Computed values

RuAl(110)/Zr-terminated orthorhombic perovskite-structured SrZrO₃(010); r²SCAN+rVV10; spacing 1.62 Å
PtSi/ZnO(000-1) contact; r²SCAN; interface energy -0.39 J/m²